Computed values

| crystal | system | method | remark | common logarithm of the fraction of sites occupied by the intact molecule at equilibrium at 250 °C, disregarding reactions |
|---|---|---|---|---|
| a-SiO2 slab with 4.1 surface OH per nm² | tricarbonyl(2,3-dimethylbutadiene)ruthenium adsorbed on a full inhibitor layer of trimethoxy(propyl)silane (bound by Si(nPr)(OMe)3 + H* → SiC5H13O2* + CH4O; 2.8 per nm²), 10 Pa gas pressure, 1.45 nm² cell | transition-state theory on ωB97M-V//r2SCAN+rVV10 | not checked against measurements; one patch of a glass that a learned potential made; the slab has a lower form; with estimated vibrations | -9.0 |